Simulation summary

AlAgSc2 (space group P4/mmm, #123), V_Sc× defect, Sc-rich chemical potentials | r2SCAN meta-GGA | formation energy: 1.98 eV
In3AuLa2 (space group Pmm2, #25) | r2SCAN+rVV10 | equilibrium crystal shape (ECS) elongation: 1.01 | flatness of the Wulff construction: 1.23 | relative area of the most exposed facet family in the Wulff construction: 42 % | area-averaged γ of the equilibrium crystal shape (ECS): 1.007 J/m² | 5 nm particle formation energy: -0.526 eV per atom | Wadell sphericity of the Wulff polyhedron: 0.94
Na2Ca2(CO3)3 (space group Amm2) | r2SCAN+rVV10 | net magnetic moment μ: 0.00 μ_B/atom
rock-salt BiNd | r2SCAN meta-GGA (remark: 4f moments left out) | net magnetic moment μ: 0.00 μ_B/atom
Cu9Se8 (space group R3m, #160) | r2SCAN+rVV10 (remark: with most of the surface rearranged) | equilibrium crystal shape (ECS) elongation: 1.03 | flatness of the Wulff construction: 1.39 | relative area of the most exposed facet family in the Wulff construction: 37 % | area-averaged γ of the equilibrium crystal shape (ECS): 0.43 J/m² | 5 nm particle formation energy: -0.090 eV per atom
Cu2HgSnTeSe3 (space group Cm) | r2SCAN meta-GGA | net magnetic moment μ: 0.00 μ_B/atom
CuSi26C27 (space group F-43m, #216) | r2SCAN meta-GGA | net magnetic moment μ: 0.00 μ_B/atom
Ba2Ir3O8 (space group C2/m) | r2SCAN meta-GGA | maximum on-site magnetic moment: 0.29 μ_B | magnetization: 0.00 T
IrMnY (space group Pnma, #62) | r2SCAN+rVV10 | G-modulus: 46 GPa | Young's modulus: 121 GPa
ordered GaAs0.25P0.75 (space group P-43m, #215), (100) surface plane | the study of adsorption in HSE06 (starting from r2SCAN's structures) | HSE06 adsorption energy of CO: -0.23 eV
BaPb2Br6 (space group P-31m) | r2SCAN+rVV10 | net magnetic moment μ: 0.00 μ_B/atom
La5Pb4 (space group Pnma) | r2SCAN meta-GGA (remark: the magnetic order is undecided) | maximum on-site magnetic moment: 0.12 μ_B | magnetization: 0.03 T | spin polarization ratio at the Fermi energy (absolute value): 43 %